Simulation summary

transition-state theory on rev-vdW-DF2//r2SCAN+rVV10 predicts that the reaction [C5H9O2]* + Ru(EtCp)2 → EtCp* + [C5H9O2]Ru(EtCp) (Ru(EtCp)2 = bis(ethylcyclopentadienyl)ruthenium) at a full inhibitor layer of pivalic acid (bound by tBuCOOH + OH* → C5H9O2* + H2O; 2.8 per nm²) on a-SiO2 slab with 4.1 surface OH per nm² (1.45 nm² cell, gas at 10 Pa) (remark: not checked against measurements; from a constrained structure, not a true saddle; one patch of a glass that a learned potential made; the final products' energy is unknown; the slab has a lower form; with estimated vibrations) has a common logarithm of the net per-site reaction rate in s⁻¹ at 150 °C, competition from other reactions ignored of -52.9, a common logarithm of the net per-site reaction rate in s⁻¹ at 250 °C, competition from other reactions ignored of -43.4 and a common logarithm of the net per-site reaction rate in s⁻¹ at 350 °C, competition from other reactions ignored of -37.0.